Computed values

orthorhombic Mn₅Fe₅Si₆ (Amm2, no. 38) was studied in r2SCAN (remark: the crystal is unstable), where its negative of the reaction energy (−ΔE_r) with solid S equals 1.77 eV per S atom.
Pd2Sn (Pnma) was studied in r2SCAN, where its negative of the reaction energy (−ΔE_r) with solid S equals 0.48 eV per S atom and its first-stage gravimetric S uptake capacity equals 19.3 %.
hexagonal NiPdSi (P-62m, no. 189) was studied in r2SCAN (remark: the crystal is unstable), where its negative of the reaction energy (−ΔE_r) with solid S equals 0.68 eV per S atom.
NbRh3 (Pm-3m) was studied in r2SCAN, where its negative of the reaction energy (−ΔE_r) with solid S equals 1.02 eV per S atom and its first-stage gravimetric S uptake capacity equals 34.7 %.
Within r2SCAN, fct CoPt is found to have a negative of the reaction energy (−ΔE_r) with solid S of 0.94 eV per S atom and a first-stage gravimetric S uptake capacity of 6.3 %.
rhombohedral AgRhTe₂ (R3m, no. 160) was studied in r2SCAN (remark: the crystal is unstable), where its negative of the reaction energy (−ΔE_r) with solid S equals 1.46 eV per S atom.
Within r2SCAN, transjordanite (dinickel phosphide) (remark: the crystal is unstable) is found to have a negative of the reaction energy (−ΔE_r) with solid S of 0.51 eV per S atom.
monoclinic Co₂SiB (P2₁, no. 4) was studied in r2SCAN (remark: the crystal is unstable), where its negative of the reaction energy (−ΔE_r) with solid S equals 1.03 eV per S atom.
rhombohedral NiIr (R-3m, no. 166) was studied in r2SCAN (remark: the crystal is unstable), where its negative of the reaction energy (−ΔE_r) with solid S equals 1.14 eV per S atom.